At the HSE06 hybrid DFT level, ordered PbS$_{0.625}$Se$_{0.375}$ in C2/m (C2/m-ordered, unlike-pair fraction 38%) shows a calculated smallest direct gap of 0.840 eV.
At the PET-OMat-S (machine-learned potential) level, MoReGaC in P-3m1 (on the lattice of MoMnGaC) shows a c$_{44}$ of 155.7 GPa, a ν (Hill average) of 0.351, a polycrystalline longitudinal sound velocity of 5.661 km s⁻¹, a v$_{t}$ (polycrystal) of 2.713 km s⁻¹ and a Debye temperature from elastic constants of 393.5 K.
According to PET-OMat-S (machine-learned potential), ScCr$_{2}$Ge$_{2}$ in I4/mmm ((001) biaxial strain, ε = -0.5%) has an atomic volume of 15.8 A^3/atom.
At the r2SCAN+SOC level, Pt$_{3}$Si in C2/m ((001) biaxial strain, ε = +1.5%) shows an electronic DOS in a window of about ±0.2 eV centered on the Fermi energy of 0.191 states/eV per atom.
At the DFT (PBEsol) level, Mn$_{4}$NiAl$_{5}$ in P4/mmm ((100) biaxial strain, ε = -1%) shows an electronic DOS in a window of about ±0.2 eV centered on the Fermi energy of 0.511 states/eV per atom, a spin polarisation in the vicinity of the Fermi level of -32.27 %, a maximum site-projected spin moment of 2.194 μB, a strain energy of 2.117 meV/atom and an avg. in-plane stress (+ = tension) of -2.863 GPa.
According to mBEEF, Cs2SbF6 in Fm-3m (remark: doubtful: the average over energy may be far from the value at the Fermi level itself, and can even change the other way) has an electronic DOS in a window of about ±0.2 eV centered on the Fermi energy of 0.521 states/eV per atom.
According to DFT-LDA, Ba$_{2}$Cu$_{4}$Sn$_{3}$Bi in P$\bar{4}$m2 has a calculated band gap of 0.00 eV.
According to r2SCAN meta-GGA, MgGa$_{2}$GeN$_{4}$ in Pmm2 (remark: doubtful) has a hole effective mass (harmonic mean over directions) of 1.239 mₑ.